{"compound": "FeN", "space_group": "F-43m", "method": "DFT-HSE06", "theoretical band gap Eg [eV]": 1.44}
{"compound": "C13H12Cl2O6Zn", "space_group": "P-1, No. 2", "method": "DFT-HSE06", "theoretical band gap Eg [eV]": 3.38}